Simulation summary

the reaction RuF* → Ru* + F* on Ru(0001) precovered with 7.9 SiF per nm² (1.02 nm² cell) was studied in harmonic transition-state theory on rev-vdW-DF2 (remark: this method missed its lab check on clean surfaces' barriers; the layer rearranges into a lower form than its reference; the layer has a lower arrangement that the search missed; the barrier may be too high, as the path starts above the reactants' lowest state; counts from the reactant's rearranged layer; the top may be too high, as its layer is in a higher form than the reactant's; the search may have missed a lower arrangement of the layer; a lower path, on which other bonds change too, may exist), where its log10 of the forward rate constant in s⁻¹ at 200 °C equals -7.1, its log10 of the forward rate constant in s⁻¹ at 300 °C equals -3.6 and its log10 of the forward rate constant in s⁻¹ at 400 °C equals -1.2.
CNC(CH3)NC* + O* → CNC(CH2)NC* + OH* on Rh(111) was studied in harmonic transition-state theory on RPBE//rev-vdW-DF2, where its log10 of the forward rate coefficient in s⁻¹ per surface site at 200 °C, for unit coverages of the reactants equals -6.3, its log10 of the forward rate coefficient in s⁻¹ per surface site at 300 °C, for unit coverages of the reactants equals -3.0, its log10 of the forward rate coefficient in s⁻¹ per surface site at 400 °C, for unit coverages of the reactants equals -0.7 and its log₁₀(k_−1/s⁻¹), reverse step, per site with θ = 1 for each reacting adsorbate, T = 300 °C equals 6.8.
the surface reaction between MoO$_{2}$F$_{2}$* and AlH$_{2}$* giving AlH$_{2}$F* and MoO$_{2}$F* on molybdenum (110) was studied in harmonic transition-state theory on rev-vdW-DF2 (remark: this method missed its lab check on barriers; a lower path, on which other bonds change too, may exist), where its log10 of the forward rate coefficient in s⁻¹ per surface site at 200 °C, for unit coverages of the reactants equals 6.9, its log10 of the forward rate coefficient in s⁻¹ per surface site at 300 °C, for unit coverages of the reactants equals 7.9, its log10 of the forward rate coefficient in s⁻¹ per surface site at 400 °C, for unit coverages of the reactants equals 8.5 and its log₁₀(k_−1/s⁻¹), reverse step, per site with θ = 1 for each reacting adsorbate, T = 300 °C equals -1.8.
Within harmonic transition-state theory on RPBE//rev-vdW-DF2, the surface reaction WOF_ads → WO_ads + F_ads on single-crystal W(110) is found to have a log10 of the forward rate constant in s⁻¹ at 200 °C of -2.2, a log10 of the forward rate constant in s⁻¹ at 300 °C of 0.4, a log10 of the forward rate constant in s⁻¹ at 400 °C of 2.2 and a log₁₀(k_−1/s⁻¹), reverse step, per site with θ = 1 for each reacting adsorbate, T = 300 °C of 11.2.
Within harmonic transition-state theory on r²SCAN+rVV10//rev-vdW-DF2, the dissociation of adsorbed H$_{2}$ into 2 H adatoms on Ir(111) with CH$_{2}$CHCH$_{2}$ preadsorbed at 2.9 nm⁻² (slab area 1.03 × 10⁻¹⁴ cm² per cell) (remark: the same calculation in rev-vdW-DF2 missed its lab check on clean surfaces' barriers; the saddle is mainly another motion than the bond's breaking) is found to have a log10 of the forward rate constant in s⁻¹ at 200 °C of 12.0, a log10 of the forward rate constant in s⁻¹ at 300 °C of 12.1, a log10 of the forward rate constant in s⁻¹ at 400 °C of 12.2, a log₁₀(k_−1/s⁻¹), reverse step, per site with θ = 1 for each reacting adsorbate, T = 300 °C of 3.2 and a log10(s$_{r}$) at 300 °C, with s$_{r}$ the reactive sticking coefficient without blocking by the layer of -0.6.
the reaction Al(EtCp)Cl2* → Al(EtCp)Cl* + Cl* on Al/Co-terminated CoAl(110) was studied in harmonic transition-state theory on rev-vdW-DF2 (remark: this method missed its lab check on barriers), where its log10 of the forward rate constant in s⁻¹ at 200 °C equals 11.8, its log10 of the forward rate constant in s⁻¹ at 300 °C equals 11.9, its log10 of the forward rate constant in s⁻¹ at 400 °C equals 12.0, its log₁₀(k_−1/s⁻¹), reverse step, per site with θ = 1 for each reacting adsorbate, T = 300 °C equals 10.2 and its log10 of the reactive uptake coefficient per gas-surface collision at T = 300 °C equals 0.0.
the reaction SiCH3* + H* → CH4* + Si* on Si-terminated tetragonal MoSi2(112) precovered with 14.5 O per nm² (slab area 1.24 × 10⁻¹⁴ cm² per cell) was studied in harmonic transition-state theory on rev-vdW-DF2 (remark: this method missed its lab check on clean surfaces' barriers; the surface itself rearranges; the layer rearranges into a higher form than its reference, and a lower one may exist; the layer has a lower arrangement that the search missed; may include a further rebuilding of the surface; a lower minimum lies just before the saddle), where its log10 of the forward rate coefficient in s⁻¹ per surface site at 200 °C, for unit coverages of the reactants equals -5.4, its log10 of the forward rate coefficient in s⁻¹ per surface site at 300 °C, for unit coverages of the reactants equals -2.1 and its log10 of the forward rate coefficient in s⁻¹ per surface site at 400 °C, for unit coverages of the reactants equals 0.3.
the reaction COOH* → CO2* + H* on Si-terminated NiSi2(111) was studied in harmonic transition-state theory on r²SCAN+rVV10//rev-vdW-DF2 (remark: the same calculation in rev-vdW-DF2 missed its lab check on barriers), where its log10 of the forward rate constant in s⁻¹ at 200 °C equals 4.4, its log10 of the forward rate constant in s⁻¹ at 300 °C equals 5.7, its log10 of the forward rate constant in s⁻¹ at 400 °C equals 6.5 and its log₁₀(k_−1/s⁻¹), reverse step, per site with θ = 1 for each reacting adsorbate, T = 300 °C equals 3.3.